Computed values

Heusler Fe₂CrSi, (100) slab, 2 Fe termination above CrSi, from the bulk band edges by r²SCAN -> electron affinity (EA) 4.08 eV
CaMgB₁₄ (#74), (010) slab, B termination above B and 3 B, from the bulk band edges by r²SCAN -> electron affinity (EA) 3.57 eV
chalcopyrite CuFeS₂, (101) slab, Cu termination above S and Cu, from the bulk band edges by HSE -> electron affinity (EA) 4.78 eV
ordered InSb₀.₅P₀.₅ (#122), (001) slab, half a layer of In termination above SbP, from the bulk band edges by HSE -> electron affinity (EA) 4.01 eV
powellite (CaMoO₄), (101) slab, CaO termination above O, from the bulk band edges by r²SCAN -> electron affinity (EA) 2.56 eV
Rb₂CuBr₂Cl₂ (#64), (100) slab, Br termination above Rb, from the bulk band edges by HSE -> electron affinity (EA) 3.93 eV
In₂V₂O₇ (#8), (110) slab, O termination above V, from the bulk band edges by HSE -> electron affinity (EA) 3.91 eV
CdZnTe2 (Cm), (31-3) surface, ending in CdZnTe2 over CdZnTe2, from the bulk band edges by HSE -> electron affinity (EA) 3.77 eV
KScMo₂O₈ (#164), (0001) slab, half a layer of KO₂ termination above Mo, from the bulk band edges by HSE -> electron affinity (EA) 2.58 eV
rhombohedral AgBiSe₂, (0001) slab, half a layer of Ag termination above Se, from the bulk band edges by HSE -> electron affinity (EA) 4.26 eV
CaBiRuO₆ (#163), (2-1-12) slab, O termination above half a layer of CaO₂ and O, from the bulk band edges by HSE -> electron affinity (EA) 5.03 eV
MgSb₄Se₇ (#164), (0001) slab, Se termination above Sb and Se, from the bulk band edges by r²SCAN+rVV10 -> electron affinity (EA) 4.76 eV
CaSb₂F₈ (#12), (20-1) slab, F termination above F and 2 F, from the bulk band edges by r²SCAN+rVV10 -> electron affinity (EA) 3.04 eV
Ruddlesden-Popper Sr₃Mn₂O₇, (001) slab, O termination above Sr, from the bulk band edges by HSE -> electron affinity (EA) 2.18 eV
MgCd₂S₃ (#36), (110) slab, Cd₂S₂ termination above MgCdS₂, from the bulk band edges by HSE -> electron affinity (EA) 4.04 eV
TlTaS₃ (#62), (101) slab, Tl (out of TlS₂) termination above S, Tl, 2 S (out of TlS₂) and Ta, from the bulk band edges by HSE -> electron affinity (EA) 3.72 eV